Simulation summary

Crystal, Symmetry, Case, Theory, Remark, Result
H3PO4-promoted aqueous hydrolysis of the Si–H bond in a Si(SiH3)2(OH)-H cluster representing silicon, -, "with 3 extra explicit water molecules and 1 M etchant, via an associative route", PBE0-D3(BJ)/SMD//B3LYP-D4, "this method missed its lab check; in ωB97M-V/SMD it lies below a neighboring minimum, so is no barrier from that side", "relative Gibbs energy of TS2 (hydrogen transfer, 25 °C, separated reactants as zero) 97.9 kJ mol⁻¹"
GeSe2 (amorphous), -, "reaction Se-Se + CH3OH → Se-OCH3 + H-Se of one molecule with one Se-Se bond, representative 2.35 Å Se–Se bond, attacked Se with 1 Se + 1 Ge neighbours, leaving Se with 1 Se + 1 Ge at 100° to the bond", PBE0-D3(BJ) on r2SCAN+rVV10 geometries, a learned potential made the glass; the highest of 2 saddles, calculated E_g(Γ) at the transition state 2.49 eV
"C-doped BAs (F-43m, 5.7×10²⁰ cm⁻³, 1.56% of As sites substituted)", -, "neutral dopants on a regular lattice, r2SCAN cell of the dopant-free crystal, SOC off", HSE06 on r2SCAN geometries, this method missed its lab check, optical mass m_opt of the pristine host in the rigid-band approximation (RBA) at equivalent hole doping 0.334 m₀; bare plasma energy for the same number of holes in the rigid bands of the undoped host 1.53 eV
CH3OH(ads) on O-precovered Ru(0001) with an O areal density of 9.8 × 10^14 cm⁻², -, lateral cell area: 1.02 nm², optB88-vdW//rev-vdW-DF2, the same calculation in rev-vdW-DF2 missed its lab check on clean surfaces, energy of adsorption (negative = exothermic) -1.23 eV; weakening of adsorption relative to the clean surface (positive if weaker) -0.45 eV
hydroxylated bixbyite Y2O3(111) surface with 3.1 bridging OH/nm², -, "band of the rock of CH3 bonded to Si (the 3rd highest in wavenumber of 3 such; one mode per cell) at the reacting site after the step O-H* + SiMe3(NMe2) → O-SiMe3* + HNMe2, A_cell = 1.9 nm²", DFT (PBEsol), such values missed their lab check in r2SCAN+rVV10; the product may have lower forms, harmonic frequency 634 cm^-1
oxidative addition of HBr to Ir(acac)(CO)2 to form IrH(acac)Br(CO)2 in the gas phase, -, acac: acetylacetonate, transition-state theory with Eckart tunneling on PW6B95-D3(BJ)//ωB97X-D3(BJ), the same calculation in ωB97M-V missed its lab check on rates; may be far slower at low pressure, "log10 k at 100 °C (high-pressure limit, k in cm³ molecule⁻¹ s⁻¹) -20.9; log10 k at 200 °C (high-pressure limit, k in cm³ molecule⁻¹ s⁻¹) -19.3; log10 k at 300 °C (high-pressure limit, k in cm³ molecule⁻¹ s⁻¹) -18.2; log10 k at 400 °C (high-pressure limit, k in cm³ molecule⁻¹ s⁻¹) -17.5"
one Pt atom on free-standing pristine monolayer 1T-HfSe2, -, -, RPBE on r2SCAN+rVV10 geometries, not checked against measurements, energy barrier for passing through the monolayer from its lowest-energy site 1.49 eV
BN, "F-43m, No. 216", "Cu substituting for B, spin state with total moment 2 μB for defect charge 0 and 1 μB for defect charge -1, metastable form of the defect at charge 0", hybrid DFT (HSE06), -, "mass-weighted structural difference ΔQ = (Σ m_i ΔR_i²)^½ between charge states 0 and -1 0.78 amu^½ Å; max. atomic displacement, 0/-1 0.07 Å"
amorphous phase of In-Ga-Zn-O with 1:4:1 cation stoichiometry, -, "O atom (bonded to 3 Ga and 1 Zn at 1.89 to 2.26 Å), melt-quench model no. 8, without defects", LAK on r2SCAN geometries, "such values missed their lab check; a learned potential made the glass; the sign means little, as η is near 1", ¹⁷O quadrupole coupling constant (C_Q) 2.61 MHz
α-cristobalite SiO2(101) with 4.9 single silanols per nm², -, "reaction B-O-H* + GaMe3 → B-O-GaMe2* + CH4 (next cycle's ligand exchange; following O-H* + BCl3 → O-BCl2* + HCl and then O-BCl2* + H2O → O-BCl(OH)* + HCl and then O-BCl(OH)* + H2O → O-B(OH)2* + HCl; the grafted B is bonded to one O of the surface), 1.63 nm² cell", HSE06-D3(BJ)//r2SCAN+rVV10 with a ωB97M-V cluster correction, r2SCAN+rVV10 missed its lab check on barriers, transition-state energy above the adsorbed reactants 1.14 eV; energy of the transition state with respect to the infinitely separated reactants 0.28 eV; backward activation energy from the adsorbed product complex 1.68 eV; effective barrier with desorption included (largest climb from any state to a later one along the reaction path) 1.14 eV
amorphous phase of In-Ga-Zn-O with 3:1:1 cation stoichiometry, -, "In atom (bonded to 6 O; 3.60 Å from the defect) at interstitial H (charge -1; as H on metal; nearest metals Zn at 1.6 Å, In at 2.0 Å, In at 2.7 Å, Ga at 3.1 Å and In at 3.4 Å)", LAK on r2SCAN geometries, "such values missed their lab check, which had only other elements; a learned potential made the glass; usually not the lowest form at this charge", ¹¹⁵In NMR quadrupolar coupling parameter C_Q 128 MHz
aqueous-phase deprotonation [Hg(C6H5N3)(H2O)5]²⁺ → [Hg(C6H5N3)(OH)(H2O)]⁺ + H⁺ + 3 H2O, -, "ligand, in any protonation state: benzotriazole", r2SCAN-D4/SMD//B3LYP-D4 with 12 explicit outer waters, the same calculation in ωB97M-V/SMD missed its lab check; the method's mean absolute error on like measurements is 2.6 log units, acid dissociation constant (pKa) at 25 °C 0.8
Cr impurity at the Σ5 (210)[001] symmetric tilt grain boundary in face-centered cubic Rh, -, one impurity atom per 0.81 nm², DFT (PBEsol), only its sign in r2SCAN was checked against measurements, "Δ(2γ_int) per solute atom in the Rice-Wang model, solute at its most stable site on either fracture surface (negative = embrittling) 0.11 eV"
bixbyite In2O3, Ia-3, "Ga on In's site, in its lowest form at each charge", hybrid DFT (HSE06), not checked against measurements, "hydrostatic strain-induced shift in formation energy for charge state q = 0 at ΔV/V = -1.5% -137 meV; hydrostatic strain-induced shift in formation energy for charge state q = 0 at ΔV/V = +1.5% 130 meV; formation energy shift for q = 0 under -2% in-plane biaxial strain on (001), energetically preferred orientation -185 meV; formation energy shift for q = 0 under +2% in-plane biaxial strain on (001), energetically preferred orientation 177 meV; change in defect formation energy at -1% strain under uniaxial stress along [110] for charge state 0, most favorable orientation -41 meV; change in defect formation energy at +1% strain under uniaxial stress along [110] for charge state 0, most favorable orientation 21 meV"
"ZrO2 (polar orthorhombic, No. 29) doped with La on 6.25% of cation sites and Cl on 3.12% of anion sites", -, "zero stress, single Zr30La2O62Cl2 SQS, single domain, axis 1 ∥ long axis, axis 3 ∥ P (fluorite reference)", r2SCAN+rVV10, not checked against measurements, elastic stiffness C11 332 GPa; elastic stiffness C22 341 GPa; elastic stiffness C33 326 GPa; elastic stiffness C23 111 GPa; elastic stiffness C13 93 GPa; elastic stiffness C12 133 GPa
"slab model of the tetragonal Hf0.5Zr0.5O2 (100) surface (P42/nmc, free-standing, 8 cation layers)", -, "indexed with a = 3.6 Å, b = 3.6 Å, c = 5.2 Å, Hf and Zr on alternating planes, each surface with 1 added O in peroxide form per 37 Å²", PBEsol on r2SCAN+rVV10 geometries, not checked against measurements; the bare film is only metastable; it may have no barrier to the lower form; only metastable, "energy of the peroxide-bearing film minus that of the bare film and the O2 consumed, per added O -0.116 eV"
4H-CSi, -, "complex of a C-on-Si antisite defect and Ti substituting for Si, 4H polytype, charge -1, spin 1/2, on the quasi-cubic site of Si and the quasi-cubic site of Si, about C1 symmetry, nucleus: Si with 4 C at 1.84 to 1.91 Å, 3.01 Å from the atom with the most spin", PBEsol on HSE06 geometries, -, integrated spin magnetization in the atom's Voronoi volume 0.015 electrons
gas-phase dissociation Mo(CO)5(SMe2) → Mo(CO)5 + Me2S, -, -, ωB97M-V//ωB97X-D3(BJ), not checked against measurements, bond dissociation energy at 0 K 1.33 eV
gas-phase ligand exchange MgCp2 + AlCl3 → MgCpCl + AlCpCl2, -, -, ωB97X-D3(BJ), -, reaction entropy change ΔS at 298 K and a pressure of 1 bar 23.9 J/(mol K); ΣZPE(products) − ΣZPE(reactants) 1.8 kJ mol⁻¹
O vacancy in the vicinity of the a-SiO2/a-La2O3 interface, -, "1.2 Å into the amorphous SiO2 from interface 1, total charge 0, reaction: Si-Si + HF → Si-F + H-Si", RPBE, one path at one site in one model; may include a change elsewhere in the stack; the products have a lower arrangement; not checked against measurements, formation energy of the final state from the neutral site and gas-phase HF -0.79 eV
clean GaAs(110), -, "surface As atom (bonded to 3 Ga, and to Mo of the adsorbate; 0.2 Å below the adsorbate-free surface's top heavy atom) beside intact adsorbed MoF6, at a coverage of 0.74/nm²", r2SCAN on r2SCAN+rVV10 geometries, -, "ground-state Bader charge of As -0.56 e; QTAIM charge of As in the presence of the core hole, including the hole's charge -0.69 e"
"yttrium and tantalum co-doped tetragonal-phase HfO2 (P42/nmc), at 6.25% and 6.25% of cation sites, respectively", -, "lattice-matched to the polar phase's (001) plane under -2% biaxial strain, own minimum-energy orientation, cation disorder from a single Hf28Y2Ta2O64 SQS", DFT (LDA), "the same calculation in r2SCAN+rVV10 missed its lab check; the tetragonal cell is distorted, and is tetragonal only on average", energy relative to the polar orthorhombic Pca2_1 film 39.1 meV per formula unit
amorphous indium gallium oxide with an atomic In:Ga ratio of 1:5, -, "O atom (bonded to 3 Ga; 3.50 Å from the defect) at an O vacancy holding one H (charge -1; as H on metal; the missing O was bonded to 1 In and 2 Ga; nearest metals In at 1.8 Å, Ga at 2.0 Å, Ga at 2.2 Å, Ga at 3.3 Å and Ga at 3.5 Å)", DFT (r2SCAN), "not checked against measurements; a learned potential made the glass; metals trap two of the electrons, and in HSE06 such forms are almost never as stable as charge +1; without the cell's charged background, about 0.2 eV higher per unit of positive charge; with the core hole its sign may differ", O 1s BE shift (initial state only) vs. mean O BE of the defect-free film 0.09 eV; initial-state O 1s core-level shift (CLS) from the same atom's binding energy in the pristine structure 0.21 eV
m-HfO2(001) on a-SiO2, -, "O atom (bonded to 1 H at 0.96 Å, 1 Si at 1.69 Å and 1 Hf at 2.40 Å; bonded to the added H; 1.0 Å into the amorphous SiO2 from the interface) at an O vacancy with added 2 H (charge +4; 0.5 Å into the amorphous SiO2 from the interface) in a stack", HSE06 ΔSCF, atoms' shifts narrowly missed their lab check; one small model of the interface; atoms move off their sites; the passivant doesn't stay bonded at the defect; includes this model's interface dipole, O 1s BE shift vs. the mean BE inside defect-free m-HfO2 4.57 eV
"B-doped InGaZnO4 (R3m, 6.25% of Zn sites, 7.7×10²⁰ cm⁻³)", -, "Ga/Zn layer-ordered crystal, periodic neutral dopants on C_s sites, pristine r2SCAN cell, no SOC", TASK on r2SCAN geometries, "not checked against measurements; another form is close in energy, and other methods may prefer it", "electron Fermi energy (E_F − E_c) from the unperturbed host band structure at the same carrier concentration 0.918 eV; electronic density of states at E_F from the undoped band structure, rigidly filled with the same number of conduction electrons 1.5e+21 per eV per cm³"
heavily Zn-doped GaAlAs2 (P-4m2) with 3.12% substitution on the Al sublattice (3.4×10²⁰ cm⁻³), -, "neutral dopants arranged periodically in an ordered alloy, fixed undoped r2SCAN cell, without spin-orbit interaction", LAK on r2SCAN geometries, not checked against measurements, "carrier group velocity at the Fermi surface divided by that of the pristine host band, corrected for the array's zone folding 0.95; Bloch spectral weight of the unfolded band at the Fermi level E_F 88 %; fraction of the band's weight on zinc at the Fermi surface 2.7 %; contribution of the replaced host atom to the band at the Fermi surface before doping 0.3 %"
TiN(111) (1 ML NH on the next-layer N sites), -, "band of the bend of NH bonded to three Ti (the 3rd highest in wavenumber of 3 such; 11 modes per cell), A_cell = 0.9 nm²", rev-vdW-DF2, not checked against measurements; an idealized termination, IR intensity per cell with the field normal to the surface 0.0 km/mol
Ga2O3 (amorphous), -, "one Ar atom, at one cell's bottleneck, in a ring of 5 Ga and 5 O atoms, centred 1.69 Å from the nearest atom of the undisturbed glass, closest contact Ar to O 2.38 Å", rev-vdW-DF2 on r2SCAN+rVV10 geometries, not checked against measurements; a learned potential made the glass; bonds of the glass change, "permeation barrier (highest point on the lowest-barrier path through the glass, relative to the free gas) 4.11 eV; migration energy E_m (deepest site to the peak of the lowest-barrier path across the glass) 3.34 eV"
Si at the [001] Σ13 (510) symmetric tilt grain boundary in bcc W, -, one impurity atom per 0.77 nm², DFT (PBEsol), only its sign in r2SCAN was checked against measurements, "Δ(2γ_int) per solute atom in the Rice-Wang model, solute at its most stable site on either fracture surface (negative = embrittling) -0.93 eV"
O/Pd(111) with 5.1 O atoms nm⁻² adsorbed on the originally clean surface, -, A = 0.79 nm² per surface cell, r2SCAN+rVV10, "a rebuilt layer, which a real surface needn't reach; from a provisional projection; its electronic state is in doubt; r2SCAN+rVV10's magnetism here may be an artefact", "mean ICOHP of the intact Pd–Pd back bonds before modification, for surface Pd bonded to 1 O of the added atoms -0.91 eV; average back-bond ICOHP to Pd after surface modification (unbroken bonds, surface Pd with 1 added O) -0.85 eV"
otherwise H-saturated Ge(001)(2×1), -, "reaction SiH3Cl(g) → SiH3* + Cl* (dissociative adsorption; SiH3 goes to the Ge atom and Cl to the Sn atom) at neighbouring atoms of two dimers in one row (bare Ge and bare Sn), lateral cell area of 2.56 nm²", HSE06-D3(BJ)//r2SCAN+rVV10, not checked against measurements, precursor-state adsorption energy before reaction (negative = bound) -0.59 eV; reaction energy relative to the separated reactants -1.83 eV
"MoO2(OH)–OMoO2OH + H2O (aqueous Mo–O cleavage, MoO3 cluster model)", -, "without additional explicit water molecules, etchant 1 mol L⁻¹, hydrolysis route", ωB97M-V/SMD//B3LYP-D4, "this method missed its lab check; includes the metal's uptake of water; the metal may hold too few waters; forms with a further bridge, which can be much lower, were left out", electronic energy ΔE of the prereaction complex referenced to the free reactants -26.8 kJ mol⁻¹; electronic energy change from isolated reactants to the transition state for molybdenum–oxygen bond cleavage -0.3 kJ mol⁻¹; electronic energy of the product complex relative to the isolated reactants -10.5 kJ mol⁻¹